In₅Ga₃P₈ in R3m, Al substituting for Ga (site 1 of 3), 16.7% Al substitution / DFT (r2SCAN) / calculated widest band gap in the vicinity of the Fermi level 1.026 eV / calculated energy separation between the highest filled and lowest empty states 1.026 eV
CaMn₂NAs in Cmcm, neutral As-on-N antisite, periodic cell with 30 atoms / B3LYP / calculated widest band gap in the vicinity of the Fermi level 1.728 eV / calculated energy separation between the highest filled and lowest empty states 1.728 eV / M_tot per cell 0.000 Bohr magnetons / max. atomic spin moment ms 3.687 Bohr magnetons
InAl₂PAs₂ in P3m1, Hg substituting for Al (site 4 of 4), 1 out of 16 / hybrid DFT (HSE06) / calculated widest band gap in the vicinity of the Fermi level 1.588 eV / calculated energy separation between the highest filled and lowest empty states 0.000 eV
Hg₄SiSe₆ in Cc, neutral missing Se atom (site 4 of 6), periodic cell with 44 atoms / hybrid DFT (HSE06) / calculated widest band gap in the vicinity of the Fermi level 1.213 eV / calculated energy separation between the highest filled and lowest empty states 1.213 eV